At the HSE06+D3(BJ) level, 2H-tantalum disulfide (P6_3/mmc, hexagonal) (ε_biax = +1% in the (0001) plane) shows a density of states within about 0.2 eV of the Fermi energy of 0.623 states/eV per atom, a strain energy per atom of 3.384 meV atom⁻¹ and an average in-plane stress (σ_xx + σ_yy)/2 (tensile > 0) of 2.916 GPa. According to PBEsol, LiCs2SbCl6 (Fm-3m, cubic) has a density ρ of 3.591 g/cm³, a mean nearest-neighbour (NN) spacing of 2.793 Å, a lattice constant a of 10.39 Å and a ⟨d⟩ from the Sb site to its 6 NNs of 2.634 Å. According to r2SCAN, NiCuAg4W2 (P4/nmm, tetragonal) has a heat of formation of 0.84 eV per atom. According to TM, Fe3GeO4 (I-42m, tetragonal) (remark: not the ground state) has a density of states within about 0.2 eV of the Fermi energy of 0.482 states/eV per atom, an electron spin polarization in an energy window around E_F of -100 % and a max. atomic spin moment m_s of 3.644 Bohr magnetons. According to r2SCAN, PdK2H3Cl (Amm2, orthorhombic) has a heat of formation of -0.71 eV per atom. According to PET-MAD-S 1.6 (machine-learned potential), Pd3Sc2Y (P4/mmm, tetragonal) has an atomic volume of 19.0 Å3/atom. At the r2SCAN+rVV10 level, CoFePCl (Pmm2, orthorhombic) (in the FeCoPBr lattice) shows a density of states within about 0.2 eV of the Fermi energy of 0.653 states/eV per atom and a Fermi velocity averaged over the Fermi surface of 2.276 10⁵ m/s. According to HISS, AlNdSi2 (P-3m1, trigonal) (ε_biax = +0.8% in the (0001) plane) has a calculated energy band gap of 0.00 eV. According to LDA, CuKRbP (P2_1/m, monoclinic) (remark: doubtful) has a directionally averaged hole effective mass (harmonic mean) of 2.331 mₑ. According to HISS, ZrTiSe6 (P-1) has a calculated lowest direct bandgap of 1.376 eV. At the rev-vdW-DF2 level, Sn4CuAuPd2 (P312, trigonal) (remark: doubtful: it includes the strain energy of another functional's geometry) shows a heat of formation of -0.30 eV per atom. According to r2SCAN, Ga2Al6N4Sb3As (Cm) (+3% uniaxial strain along [010]) has a density of states within about 0.4 eV of the Fermi energy of 0.176 states/eV per atom, a strain energy per atom of 4.164 meV atom⁻¹ and a tension-positive uniaxial stress of 2.722 GPa. According to optB88-vdW, Sc5Sb (Cmmm, orthorhombic) has a density of states within about 0.2 eV of the Fermi energy of 1.664 states/eV per atom. According to PBEsol, NiSrSO6 (P312, trigonal) (ε_biax = -0.5% in the (0001) plane) has an electron effective mass m* of 2.81 mₑ. At the MS-B86bl level, Al2Ga3N4P (R3m, rhombohedral) (+1.2% uniaxial strain parallel to [0001]) shows a density of states within about 0.2 eV of the Fermi energy of 0.058 states/eV per atom. At the r2SCAN level, ScInS2 (P63/mmc) (+0.5% biaxial strain in the (10-10) plane) shows an atomic volume of 22.7 Å3/atom. At the EV93 level, BaSr2Mg3O6 (C2) (+1.5% shear strain between [100] and [010]) shows a directionally averaged hole effective mass (harmonic mean) of 3.015 mₑ. According to PET-OMat-S (machine-learned potential), Pd3V (Fmmm, orthorhombic) ((001) in-plane biaxial strain of +2%, no out-of-plane cell relaxation) has a strain energy per atom of 12.30 meV atom⁻¹ and an average in-plane stress (σ_xx + σ_yy)/2 (tensile > 0) of 6.072 GPa. According to r2SCAN, Ni2Ir3 (R-3m, rhombohedral) has a density of states within about 0.2 eV of the Fermi energy of 1.125 states/eV per atom, an electron spin polarization in an energy window around E_F of -23.10 % and a max. atomic spin moment m_s of 0.620 Bohr magnetons. At the HSE06 level, Cd4Mg2Se2S3Te (Cm, monoclinic) (under +1.8% shear between [100] and [010]) shows a mean nearest-neighbour (NN) spacing of 2.547 Å, a shortest Se–X distance (X in the first shell) of 2.583 Å and a longest Se–X distance (X = first-shell neighbor) of 2.674 Å. At the rev-vdW-DF2 level, PtSn2Te6 (P-3m1, trigonal) (ε_biax = -1.2% in the (10-10) plane) (remark: doubtful) shows a strain energy per atom of 1.800 meV atom⁻¹. According to r2SCAN, AlCuRbF6 (P312, trigonal) has an optical reflectance for 589 nm light of 2.900 %, a 589 nm refractive index of 1.410, an extinction coefficient k at 589 nm of 0.018, a 193 nm refractive index of 1.356 and an extinction coefficient k at 193 nm of 0.013. At the HSE06@PBE level, potassium hexafluoroantimonate (Fm-3m, cubic) (uniaxially strained by +1.5% along [001], zero transverse strain) shows a calculated energy band gap of 7.81 eV. According to PBEsol, FeTlZn3O6 (R3m, rhombohedral) has a density of states within about 0.4 eV of the Fermi energy of 0.293 states/eV per atom, an electron spin polarization in an energy window around E_F of -56.51 % and a max. atomic spin moment m_s of 2.418 Bohr magnetons. At the SevenNet-0 (machine-learned potential) level, AlNbRu4Co2 (Pmm2) (remark: doubtful: it relaxed to a cell whose proportions differ from the given one's by over 8%) shows a compression modulus of 215 GPa. At the r2SCAN level, Ga2CoHf (Cmcm, orthorhombic) (ε_biax = +1% in the (100) plane) shows a longest Co–X distance (X = first-shell neighbor) of 2.858 Å and a strain perpendicular to the (100) plane of -0.939 %. At the HSE06 level, Ag2InYBa2S2Se4 (C2/m, monoclinic) (+1.5% uniaxial strain parallel to [100]) shows a longest S–X distance (X = first-shell neighbor) of 3.148 Å and a mean transverse strain ε_trans of -0.338 %. According to PBEsol, Ga3AsSb2 (Cm) has a lattice constant a of 6.109 Å, a lattice constant b of 5.383 Å, a c-axis length of 7.971 Å, a density ρ of 6.853 g/cm³, a mean nearest-neighbour (NN) spacing of 2.718 Å and a cell angle beta (conventional cell) of 102.7 degrees. According to r2SCAN, NiAl2Mn2Co3 (P-4m2, tetragonal) (remark: doubtful: it includes the strain energy of another functional's geometry) has a heat of formation of -0.45 eV per atom. At the HSE06 level, CdCu2O4 (I4_1/a, tetragonal) (ε_biax = +1.5% in the (001) plane) shows an atomic volume of 11.0 Å3/atom. At the r2SCAN+D3(BJ) level, C10H10Br4N2Pt (C2/m, monoclinic) (under +1.5% shear between [001] and [010]) shows a calculated lowest direct bandgap of 0.866 eV. According to r2SCAN, Al5Cu2Ni2Rh (P4mm, tetragonal) ((001) in-plane biaxial strain of +1%, no out-of-plane cell relaxation) has a density of states within about 0.2 eV of the Fermi energy of 0.347 states/eV per atom, a strain energy per atom of 2.718 meV atom⁻¹ and an average in-plane stress (σ_xx + σ_yy)/2 (tensile > 0) of 3.357 GPa.